Task: estimate the rev-vdW-DF2 result for adsorbed H2O on Ru(10-15) with preadsorbed C2H5 at 5.9 per nm² (in-plane cell area 1.35 nm²) (remark: this method missed its lab check on clean surfaces; the layer has a lower arrangement that the search missed; the search may have missed a lower arrangement of the layer; it binds differently on the clean surface).
Answer: change in adsorption energy from the clean surface (positive if weaker) 0.50 eV